Simulation summary

compound; system; functional; remark; result
antiparallel bilayer of boron phosphide on MoS2 in AbA Cb stacking; stacking written from the bottom layer up, anion sites capitalized, lattice mismatch fully accommodated by strain; rev-vdW-DF2; not checked against measurements; "potential step (top vacuum minus bottom vacuum) 304.1 mV; frequency of the shearing vibration between rigid layers 30.8 1/cm; layer-breathing mode (LBM) frequency for rigid layers 60.2 1/cm"
antiparallel bilayer of H-WTe2 on H-MoTe2 in AbA BaB stacking; stacking written from the bottom layer up, anion sites capitalized, lattice mismatch fully accommodated by strain; rev-vdW-DF2; not checked against measurements; "potential step (top vacuum minus bottom vacuum) 43.6 mV; frequency of the shearing vibration between rigid layers 17.2 1/cm; layer-breathing mode (LBM) frequency for rigid layers 25.3 1/cm"
antiparallel bilayer of GaSe-type AlTe on InSe in AbbA CbbC stacking; stacking written from the bottom layer up, anion sites capitalized, lattice mismatch fully accommodated by strain; optB86b-vdW; not checked against measurements; "potential step (top vacuum minus bottom vacuum) 174.6 mV; frequency of the shearing vibration between rigid layers 14.3 1/cm; layer-breathing mode (LBM) frequency for rigid layers 23.1 1/cm"
AbA BcB AbA CaC AbA polytype of 5-layer WS2; stacking order: bottom → top, anions: uppercase; HSE06-D3(BJ) on r2SCAN+rVV10 geometries; not checked against measurements; "potential step (top vacuum minus bottom vacuum) 2.3 mV; out-of-plane 2D polarization (positive upward) 0.020 pC/m"